First-principles data

- orthorhombic yttrium orthoaluminate (001)/tetragonal copper gallium sulfide (110) stack, fit 2: r2SCAN+rVV10 work per unit area to separate the interface into two free surfaces 1.40 J/m^2, shortest interatomic distance across the interface 1.90 Å, interface dipole potential step ΔV -1.10 eV